Compound, Symmetry, System, Functional, Remark, Result
Ti₂AlN₃, "C2/m, monoclinic", -, r2SCAN+SOC, -, density of electronic states g(E) within roughly 0.4 eV on either side of the Fermi level 0.250 states/eV per atom
MnFe₂Ni₉, "Cmmm, orthorhombic", "+1.6% biaxial strain in (001), no Poisson relaxation", DFT-LDA, -, density of electronic states g(E) within roughly 0.4 eV on either side of the Fermi level 0.964 states/eV per atom; spin polarization near the Fermi level -27.10 %; largest on-site spin moment 3.077 μ_B
Mg2CdHg3O6, P3m1, -, r2SCAN meta-GGA, doubtful, density of electronic states g(E) within roughly 0.4 eV on either side of the Fermi level 0.049 states/eV per atom
Ta3GeO8, I-42m, on the lattice of Zr3GeO8, DFT (PBE), doubtful, density of electronic states g(E) within roughly 0.4 eV on either side of the Fermi level 0.336 states/eV per atom
Fe₃Co₂Ni, "P2/m, monoclinic", biaxially strained by +1% in the (100) plane, DFT (PBE), -, density of electronic states g(E) within roughly 0.4 eV on either side of the Fermi level 0.887 states/eV per atom; spin polarization near the Fermi level -64.72 %; largest on-site spin moment 2.781 μ_B; strain-induced change in total energy 2.137 meV per atom; direction-averaged in-plane stress σ_ip (positive for tension) 3.132 GPa
Nb₂MoVO₈, "Pm, monoclinic", under uniaxial strain of +1% in the [100] direction, DFT (PBEsol), -, density of electronic states g(E) within roughly 0.4 eV on either side of the Fermi level 0.515 states/eV per atom; spin polarization near the Fermi level 17.95 %; largest on-site spin moment 1.362 μ_B; strain-induced change in total energy 0.473 meV per atom; uniaxial normal stress (compression negative) 1.486 GPa
WMo2ReS8, Imm2, -, PBE+D3(BJ), -, density of electronic states g(E) within roughly 0.4 eV on either side of the Fermi level 0.236 states/eV per atom
Nb2SSe3, P-6m2, +1.5% biaxial strain in the (0001) plane, PBE+D3(BJ), doubtful, density of electronic states g(E) within roughly 0.4 eV on either side of the Fermi level 0.716 states/eV per atom
CrVAs₂Cl₂, "P6̄m2, hexagonal", same cell size and shape as CrTaAs₂Cl₂, DFT-LDA, -, density of electronic states g(E) within roughly 0.4 eV on either side of the Fermi level 0.638 states/eV per atom; spin polarization near the Fermi level 26.62 %; largest on-site spin moment 0.692 μ_B
Ti4S2Se3Te3, P3m1, on the lattice of Mo4S2Se3Te3, DFT-LDA, doubtful, density of electronic states g(E) within roughly 0.4 eV on either side of the Fermi level 0.708 states/eV per atom
Ti₃Nb₂Al₃, "P6₃/mcm, hexagonal", biaxially strained by +0.75% in the (101̄0) plane, vdW-DF-C09, -, density of electronic states g(E) within roughly 0.4 eV on either side of the Fermi level 0.872 states/eV per atom
HfNb₃O₈, "Immm, orthorhombic", same cell size and shape as HfTi₃O₈, DFT (PBEsol), -, density of electronic states g(E) within roughly 0.4 eV on either side of the Fermi level 0.512 states/eV per atom
MnCuZnAl, "P4mm, tetragonal", sheared by +3.38% between the [100] and [001] axes, DFT (PBE), -, density of electronic states g(E) within roughly 0.4 eV on either side of the Fermi level 0.455 states/eV per atom; spin polarization near the Fermi level -20.85 %; largest on-site spin moment 2.814 μ_B; strain-induced change in total energy 4.545 meV per atom; shear component of the stress tensor 3.217 GPa
Sr₂MnO₃Cl, "P4/nmm, tetragonal", spin-restricted, DFT (PBEsol), -, density of electronic states g(E) within roughly 0.4 eV on either side of the Fermi level 0.676 states/eV per atom; E − E_FM (FM-initialized reference) 1087 meV per Mn atom
MgBi2O5, Cmcm, at 9 GPa, rSCAN, -, density of electronic states g(E) within roughly 0.4 eV on either side of the Fermi level 0.255 states/eV per atom
PtNi₅, "Cmmm, orthorhombic", ↑↓↑↓ spin stacking of (100) planes, DFT (PBEsol), "doubtful: the run may have ended in a false, metastable or unconverged electronic or spin state", density of electronic states g(E) within roughly 0.4 eV on either side of the Fermi level 1.940 states/eV per atom; largest on-site spin moment 0.469 μ_B
Ge₂Au₂Te₅, "P3̄m1, trigonal", "ordered, space group P3̄m1, 14% unlike pairs", vdW-DF2, -, density of electronic states g(E) within roughly 0.4 eV on either side of the Fermi level 0.477 states/eV per atom
AuGaTe₂, "I4/mcm, tetragonal", -, DFT (PBE), -, density of electronic states g(E) within roughly 0.4 eV on either side of the Fermi level 0.282 states/eV per atom
YCu4Al8, I4/mmm, -1.5% uniaxial strain along [110], DFT (PBE), -, density of electronic states g(E) within roughly 0.4 eV on either side of the Fermi level 0.276 states/eV per atom; strain-induced change in total energy 1.859 meV per atom; uniaxial normal stress (compression negative) -2.563 GPa
TaNbN₂, "P6̄, hexagonal", under uniaxial strain of +3% in the [0001] direction, DFT (PBE), -, density of electronic states g(E) within roughly 0.4 eV on either side of the Fermi level 0.149 states/eV per atom; strain-induced change in total energy 16.83 meV per atom; uniaxial normal stress (compression negative) 14.92 GPa
PbSi₃C₂Ge₂, "Pm, monoclinic", under uniaxial strain of -1% in the [001] direction, DFT (PBEsol), -, density of electronic states g(E) within roughly 0.4 eV on either side of the Fermi level 0.209 states/eV per atom
TiSi₂C₂Sn, "P3m1, trigonal", -, DFT (PBEsol), -, density of electronic states g(E) within roughly 0.4 eV on either side of the Fermi level 0.509 states/eV per atom
ZrCo₆Ge₃Si₃, "P6̄m2, hexagonal", biaxially strained by +2.4% in the (0001) plane, r2SCAN meta-GGA, "doubtful: the average over energy may be far from the value at the Fermi level itself, and can even change the other way", density of electronic states g(E) within roughly 0.4 eV on either side of the Fermi level 0.557 states/eV per atom
Sr₃TiMoO₇, "I4mm, tetragonal", under uniaxial strain of -0.8% in the [100] direction, DFT (PBEsol), -, density of electronic states g(E) within roughly 0.4 eV on either side of the Fermi level 0.211 states/eV per atom; strain-induced change in total energy 0.811 meV per atom; uniaxial normal stress (compression negative) -2.397 GPa
TaAl₅, "R3̄c, rhombohedral", under uniaxial strain of +2.25% in the [0001] direction, DFT (PBE), -, density of electronic states g(E) within roughly 0.4 eV on either side of the Fermi level 0.304 states/eV per atom; uniaxial normal stress (compression negative) 4.883 GPa
WSnMo2Te8, P3m1, -, DFT-LDA, -, density of electronic states g(E) within roughly 0.4 eV on either side of the Fermi level 0.243 states/eV per atom
Hf₂WMo₃N₆, "P3m1, trigonal", "under uniaxial strain of +1.6% in the [0001] direction, other dimensions fixed", r2SCAN+rVV10, -, density of electronic states g(E) within roughly 0.4 eV on either side of the Fermi level 0.392 states/eV per atom
Pd3Ni4Ge4Si, I4mm, +2% biaxial strain in the (001) plane, AM05, -, density of electronic states g(E) within roughly 0.4 eV on either side of the Fermi level 0.440 states/eV per atom
Ta₃VSe₁₀, "Pmm2, orthorhombic", -, DFT (PBE), -, density of electronic states g(E) within roughly 0.4 eV on either side of the Fermi level 0.537 states/eV per atom; spin polarization near the Fermi level 28.26 %; largest on-site spin moment 1.316 μ_B
CoPtSi₂, "Pm, monoclinic", -, WC, -, density of electronic states g(E) within roughly 0.4 eV on either side of the Fermi level 0.251 states/eV per atom
Lu₂Pt₈GaSb, "R3m, rhombohedral", -, r2SCAN+rVV10, -, density of electronic states g(E) within roughly 0.4 eV on either side of the Fermi level 0.395 states/eV per atom
Co₂TaO₄, "Imma, orthorhombic", -, DFT (PBE), -, density of electronic states g(E) within roughly 0.4 eV on either side of the Fermi level 0.402 states/eV per atom; spin polarization near the Fermi level -88.00 %; largest on-site spin moment 2.240 μ_B